Task: estimate the MACE-MPA-0 (machine-learned potential) result for LaBa3Ru2O9 (P6_3/mmc, #194).
Answer: ΔEf -2.33 eV atom⁻¹

Task: estimate the DFT-PBEsol result for Ca3GeSe4 (Pmmm, #47).
Answer: ΔEf -1.56 eV atom⁻¹

Q: What does DFT (LDA) give for KLaZr2O6 (P4/mmm) (remark: doubtful: it includes the strain energy of another functional's geometry)?
A: The ΔEf is -3.56 eV atom⁻¹.

Q: What does DFT-PBE give for Ti3PtSi4 (Pm, #6) (remark: doubtful: it includes the strain energy of another functional's geometry)?
A: The ΔEf is -0.57 eV atom⁻¹.

Task: estimate the rVV10 result for ordered W0.75Mo0.25S2 (P-6m2, #187).
Answer: ΔEf -0.92 eV atom⁻¹

Task: estimate the SevenNet-0 (machine-learned potential) result for YTiO3 (R-3c).
Answer: ΔEf -3.18 eV atom⁻¹

Task: estimate the DFT-PBE result for AlGaSe3 (R32).
Answer: ΔEf -0.59 eV atom⁻¹

Q: What does DFT-PBE give for Fe6SnGeC2 (P4/mmm, #123) (remark: doubtful: it includes the strain energy of another functional's geometry)?
A: The ΔEf is 0.06 eV atom⁻¹.

Task: estimate the DFT (LDA) result for Bi2Sr2CdCu2O8 (I4/mmm, #139).
Answer: ΔEf -1.79 eV atom⁻¹

Task: estimate the SevenNet-l3i5 (machine-learned potential) result for Li2TiTa (Pmm2, #25).
Answer: ΔEf 0.36 eV atom⁻¹

Q: What does rev-vdW-DF2 give for SnWTe4 (P3m1, #156)?
A: The ΔEf is 0.12 eV atom⁻¹.

Task: estimate the DFT-PBE result for ordered In0.8Al0.2Sb (Imm2, #44).
Answer: ΔEf -0.13 eV atom⁻¹